r2SCAN+rVV10 gives a Zn-on-Li substitution in lithium niobite (LiNbO2) (1 in every 8 substituted) an energy of substitution of 4.49 eV.
BLYP gives tetragonal CoNi3Cu2Al6 (P4mm) (remark: doubtful: it includes the strain energy of another functional's geometry) a formation enthalpy of -0.46 eV atom⁻¹.
PET-OMat-S (machine-learned potential) gives Ta4CdRh11 (P4/mmm) (middle pair) an E(pair) − E(isolated defects) of -0.017 eV.
HSE12 gives Mo2SeTe3 (P2/m) a computed min. direct gap of 1.479 eV.
PBEsol predicts that LiAg3Cl4 (I-42m) has an elastic Debye temperature θD of 105.8 K.
PBEsol predicts that a (100)-oriented surface of tetragonal Rh2Pd (I4/mmm) (5.4 Å slab) has a near-Fermi-level density of states (DOS, window half-width ≈ 0.2 eV) of 2.076 states/eV per atom.
HSE06 gives Ba2SrAl2As4 (C2/m) a formation enthalpy of -1.10 eV atom⁻¹.
HSE06 gives In8Sn3 (C2/m) a near-Fermi-level density of states (DOS, window half-width ≈ 0.4 eV) of 0.406 states/eV per atom.
r2SCAN+rVV10 gives Te substituting for Sn in rutile SnO2 (P42/mnm) (1 in 8) an energy of substitution of 3.61 eV.
PET-OMat-S (machine-learned potential) predicts that a Ca-on-Y substitution (next to 2 Al and 6 Zn) in orthorhombic Y4Zn3Al (Pmmm) (1 in every 16 substituted) has an energy of substitution of 0.36 eV.
PBE0 predicts that orthorhombic In5GaAs4Sb2 (Pmm2) has a computed widest gap in the density of states around EF of 0.640 eV and a computed gap between the highest occupied and lowest unoccupied levels of 0.640 eV.
AM05 predicts that a Cu-on-Ni substitution in Heusler LiNi2Ge (1 in every 16 substituted) (remark: doubtful: it includes the strain energy of another functional's geometry) has an energy of substitution of 0.43 eV.
r2SCAN gives an Au-on-Rh substitution in cubic CrFe4Rh (F-43m) (1 in every 4 substituted) a near-Fermi-level density of states (DOS, window half-width ≈ 0.4 eV) of 0.820 states/eV per atom, a spin polarisation of the electronic states near the Fermi level of 13.11 % and a largest local magnetic moment (spin contribution) of 3.409 μB.
r2SCAN gives a neutral As vacancy (site 1 of 3) in monoclinic GaAl5P3As3 (Pm) (24-atom cell, μi = μi(pure element)) a defect formation enthalpy ΔHf of 4.38 eV.
r2SCAN predicts that Zr2Rh2In (P4/mbm) has a cell parameter a of 7.514 angstrom, a length of lattice vector c of 3.309 angstrom, a mass density of 8.943 g/cm3, a ⟨dNN⟩ of 2.750 angstrom and a separation of the closest pair of atoms of 2.703 angstrom.
PBEsol gives tetragonal ordered Hf0.5Ti1.5Mn (P4/mmm) a bulk modulus of 152 GPa.